Calculated properties

Cl-modified (100) Si (2×1 reconstruction, starting termination of one H per dimer atom, 5.1 Cl-for-H substitutions per nm²), recoil ejection of Cl from the surface, kick along the outward normal to the Cl atom, which has 1 Cl-Si bond to the surface and is outermost, 1.18 nm² cell at 0 K, one trajectory after a recoil of 5.07 eV by r2SCAN molecular dynamics => kinetic energy of Cl along the surface normal at t = 10.16 fs 4.10 eV, kinetic energy of Cl along the surface normal at t = 22.5 fs 2.73 eV, kinetic energy of Cl along the surface normal at t = 37.9 fs 1.62 eV, kinetic energy of Cl along the surface normal at t = 55.5 fs 0.93 eV, kinetic energy of Cl along the surface normal at t = 81.9 fs 0.56 eV